According to PBEsol with the coupling to phonons, In5Sb [C2/m] has a Sommerfeld coefficient γ of 11.61 mJ/(mol K²).